r²SCAN+rVV10 predicts that PtGe2Te2S2 [C2/m] (at 600 K) has a cubic anharmonic force as a percentage of the harmonic force at classical thermal displacements of 22, a percentage of the inverse lifetime of heat-carrying phonons due to four-phonon collisions of 11 and a 100 × κ$_C$/(κ$_P$ + κ$_C$) of 2.

r²SCAN+U predicts that monoclinic LiVO$_2$ (lithium vanadium oxide) [C2/m, No. 12] (at 600 K) has a cubic anharmonic force as a percentage of the harmonic force at classical thermal displacements of 23, a percentage of the inverse lifetime of heat-carrying phonons due to four-phonon collisions of 17 and a 100 × κ$_C$/(κ$_P$ + κ$_C$) of 11.